Sb2CrS6 [C2/m] by r²SCAN+rVV10 → net magnetic moment μ 0.27 μB per atom
Mn₃Ga [P6₃/mmc], (101̄0) surface, 8.8 Å thin film by GGA-PBEsol (remark: not the ground state; doubtful: the cells may be in different spin or electronic states, so their differences needn't come from the stated change) → net magnetic moment μ 0.07 μB per atom
BaCrS₂ [P4/nmm], (100) surface, 6.8 Å thin film by GGA-PBEsol → net magnetic moment μ 1.00 μB per atom
MnFe3Co [Imm2], (110) surface, 4.0 Å film by r²SCAN → net magnetic moment μ 2.74 μB per atom